DFT results

Task: estimate the HSE06 on r²SCAN geometries result for an O atom (neighbours Ga at 1.87 Å (which has 3 O), Ga at 1.89 Å (4 O), In at 2.06 Å (6 O); 2.97 Å from the defect) at an O vacancy (charge +1; the missing O was bonded to 3 In and 1 Ga; nearest metals Ga at 1.8 Å, In at 2.3 Å, In at 2.5 Å, In at 2.7 Å and Ga at 3.3 Å) in amorphous InGaZnO4 of low density (5.53 g/cm³) (remark: a learned potential made the glass; this form is never the stable one in HSE06).
Answer: s-orbital spin population in the atom's PAW sphere 0.004 electrons and spin-up minus spin-down p occupancy of the atom's PAW sphere 0.048 electrons